Calculated properties

r2SCAN run on monoclinic CaTiGe2O6 (P21/c) finished: magnetic moment = 0.00 μB/atom
HSE06+D3 run on rhombohedral lanthanum tungsten nitride finished: magnetic moment = 0.00 μB/atom
r2SCAN run on Ti5In2Sb (I4/mmm) finished: magnetic moment = 0.00 μB/atom
HSEsol run on orthorhombic BaCaGa4O8 (Imm2) finished: magnetic moment = 0.00 μB/atom
r2SCAN+rVV10 run on hexagonal Ba3Sr3As2N2 (P63/mmc) finished: magnetic moment = 0.00 μB/atom
r2SCAN run on beta-uranium disilicide (P6/mmm) finished: magnetic moment = 0.00 μB/atom
r2SCAN+rVV10 run on tetragonal TlSe (I4/mcm) finished: magnetic moment = 0.00 μB/atom
r2SCAN run on trigonal HfZr3N2 (P-3m1) (remark: the magnetic order is undecided) finished: magnetic moment = 0.13 μB/atom
r2SCAN run on Hf4CoPt (I422) finished: magnetic moment = 0.00 μB/atom
HSE06+D3 run on rhombohedral IrTe6Br3 (R-3c) finished: magnetic moment = 0.00 μB/atom
r2SCAN run on orthorhombic Li4Ca3P4 (Immm) finished: magnetic moment = 0.00 μB/atom
r2SCAN run on Ca3Ni4Si4 (I-43m) finished: magnetic moment = 0.00 μB/atom
PBEsol run on TiCrC2 (R-3m) finished: magnetic moment = 0.00 μB/atom
PBEsol run on orthorhombic LaCu6Ag6 (Immm) finished: magnetic moment = 0.00 μB/atom
r2SCAN+rVV10 run on tetragonal In4S (I4/m) finished: magnetic moment = 0.00 μB/atom
r2SCAN run on hexagonal LaRh6SiAs3 (P-6m2) finished: magnetic moment = 0.00 μB/atom
r2SCAN run on orthorhombic Sc3HfSi8 (Pmm2) finished: magnetic moment = 0.00 μB/atom
r2SCAN+rVV10 run on tetragonal YPd5Al2 (I4/mmm) finished: magnetic moment = 0.00 μB/atom
r2SCAN+rVV10 run on rhombohedral Mg4TeS3 (R3m) finished: magnetic moment = 0.00 μB/atom
r2SCAN run on hexagonal CaScIn (P63/mmc) finished: magnetic moment = 0.00 μB/atom
HSE06 run on c-boron arsenide finished: magnetic moment = 0.00 μB/atom
r2SCAN run on SrAuO2 (C2/m) finished: magnetic moment = 0.00 μB/atom
r2SCAN run on rhombohedral V8Ru (R-3) (remark: the magnetic order is undecided) finished: magnetic moment = 0.07 μB/atom
HSE06+D3 run on orthorhombic ZnTiN2 (zinc titanium nitride) (Pna21) finished: magnetic moment = 0.00 μB/atom
r2SCAN run on orthorhombic YAl2N3 (Cmc21) finished: magnetic moment = 0.00 μB/atom
r2SCAN run on tetragonal Ca2ZnSi2O7 (P-421m) finished: magnetic moment = 0.00 μB/atom
rev-vdW-DF2 run on HfBi (Cmcm) finished: magnetic moment = 0.00 μB/atom
r2SCAN run on Pa5Hf (C2/m) finished: magnetic moment = 0.00 μB/atom
HSEsol run on tetragonal MgHgS2 (I-42d) finished: magnetic moment = 0.00 μB/atom
r2SCAN run on tetragonal Cr2Rh2N (P4/mmm) finished: magnetic moment = 0.00 μB/atom
r2SCAN+rVV10 run on rhombohedral Co4Ni3 (R-3m) finished: magnetic moment = 1.33 μB/atom
r2SCAN run on orthorhombic Li4Nb2O5 (Cmmm) (remark: the magnetic order is undecided) finished: magnetic moment = 0.00 μB/atom